First-principles data

transition-state theory on r2SCAN+rVV10 (no better than guessing on published processes) predicts that the initial uptake of (2,4-dimethylpentadienyl)(ethylcyclopentadienyl)ruthenium after the inhibitor acetylacetone (enol) (100 Pa; a full layer wherever it stays) on bare TiN(100) vs. a-SiO2, σ(OH) = 4.1 nm⁻² (precursor at 10 Pa) (remark: this method missed its lab check on sticking probabilities; first steps on ideal surfaces, not a film's selectivity; one patch of a glass that a learned potential made; the slab has a lower form; this approach missed its lab check on selectivity; uptake on SiO2 is rough; uptake on TiN(100) is rough) has a log10 of the uptake rate on TiN(100) over that on SiO2 (250 °C) of -44.0 and a log10 of the uptake rate on TiN(100) over that on SiO2 (350 °C) of -37.9.